[r2SCAN+rVV10] Mg5Bi2 [C2/c]: interband ε_2 at 0.5 eV = 93, interband ε_2 at 0.75 eV = 61, interband ε_2 at 1 eV = 45, interband ε_2 at 1.25 eV = 34, interband ε_2 at 1.5 eV = 28, interband ε_2 at 2 eV = 26
[r²SCAN] cubic Au3Na4CsF12 [#204]: density of states at the Fermi level = 0.76 per eV per atom
[r²SCAN] tetragonal Ir2MnMo [#123]: magnetization M = 0.35 μB/atom
[r²SCAN] monoclinic Al2AgMg2 [#12]: average net Bader charge per Mg atom = 1.48 e, average net Bader charge per Ag atom = -1.94 e, average net Bader charge per Al atom = -0.52 e
[r²SCAN] orthorhombic Co2ScGeC [#63]: Drude plasma frequency = 3.10 eV, rms Fermi velocity ⟨v_F²⟩^(1/2) = 3.83 ×10⁵ m/s, λ × ρ_0 = 20.4 ×10⁻¹⁶ Ω m², lowest plasma frequency ω_p = 2.74 eV, largest principal plasma frequency = 3.37 eV, best-axis ρλ = 17.7 ×10⁻¹⁶ Ω m²
[r²SCAN] tetragonal ZnFe2V [#123]: computed E_gap = 0.00 eV
[r2SCAN+rVV10] orthorhombic Mg2K3Br7 [#65]: ΔH_f = -1.79 eV/atom
[r²SCAN] rhombohedral Zn9Mg2Ba [#166]: R at λ = 450 nm = 77 %, R at λ = 550 nm = 74 %, R at λ = 633 nm = 71 %, R at λ = 650 nm = 70 %
[HSE06] monoclinic HfNpU2N4 [#10]: computed E_gap = 0.00 eV
[r2SCAN+rVV10] monoclinic AlCsP2Se4S3 [#5]: electron effective mass = 1.60 mₑ
[r2SCAN+rVV10] monoclinic PaSr2Tl3Se6 [#12]: Se 4p orbital occupancy per atom = 4.7, normalized first moment of the occupied Se 4p projected density of states about the VBM = -1.79 eV
[r2SCAN+U shifted to the HSE06 gap] rhombohedral VSc3O6 [#148]: long-wavelength refractive index = 2.01, electronic contribution to the dielectric constant = 4.06, 589 nm refractive index = 2.06, static electronic birefringence = 0.013, birefringence value (Δn) at λ = 589 nm = 0.012, Abbe's number = 32
[r²SCAN] tetragonal Al4CuPd3Y2 [#115]: real part of the relative permittivity at 633 nm = -12, absorptive part ε_2 of the complex permittivity for 633 nm light = 8.5
[r2SCAN shifted to the HSE06 gap + spin-orbit coupling] cubic AlTlO2 [#227]: threshold energy for direct absorption of 10 per micrometer = 4.06 eV, α_direct at λ = 589 nm = 0.00 per μm, photovoltaic efficiency limit of a 0.5 μm film from direct optical transitions = 1.3 %
[r²SCAN] rhombohedral W3HfTl2O12 [#166]: d_NN(W–O) = 1.88 Å, d_NN(Hf–O) = 2.07 Å, d_NN(Tl–O) = 2.87 Å
[r²SCAN] tetragonal Pd4Ca2Sb3As [#115]: As 4s orbital occupancy per atom = 1.8, normalized first moment of the occupied As 4s projected density of states about E_F = -10.90 eV, As 4p orbital occupancy per atom = 3.7, normalized first moment of the occupied As 4p projected density of states about E_F = -3.58 eV
[r²SCAN] monoclinic Ir3RuCo [#12]: magnetization M = 0.48 μB/atom
[r²SCAN] orthorhombic Al2GaZn5 [#71]: volume-normalised absorption cross-section of a small spherical particle in water over 400–700 nm = 2.9 μm²/μm³, volume-normalised absorption cross-section of a small spherical particle in water over 700–1350 nm = 0.98 μm²/μm³
[r²SCAN] ZnPdPt2O6 [Cmmm]: average net Bader charge per Zn atom = 1.37 e, average net Bader charge per Pd atom = 0.96 e, average net Bader charge per Pt atom = 1.61 e, average net Bader charge per O atom = -0.92 e
[r²SCAN] Cu2Pd3O8 [C2/m]: valence-band separation E_v1 − E_v2 within the VBM spin channel = 0.13 eV
[r²SCAN] trigonal Ni6Hf2Ge [#164]: Hf 5d orbital occupancy per atom = 3.1, normalized first moment of the occupied Hf 5d projected density of states about E_F = -3.03 eV, Ni 3d orbital occupancy per atom = 8.8, normalized first moment of the occupied Ni 3d projected density of states about E_F = -2.27 eV, Ge 4s orbital occupancy per atom = 1.4, normalized first moment of the occupied Ge 4s projected density of states about E_F = -10.18 eV
[r²SCAN] triclinic WLiNa3O5 [#2]: elastic constant C11 = 167 GPa, elastic constant C12 = 43.3 GPa, elastic constant C13 = 37.2 GPa, elastic constant C22 = 164 GPa, elastic constant C23 = 39.8 GPa, elastic constant C33 = 110 GPa
[r²SCAN] monoclinic Ti2CrNa3S6 [#12]: magnetization M = 0.08 μB/atom
[r²SCAN] hexagonal GaZnSc [#187]: cell volume per atom = 17.3 Å³ per atom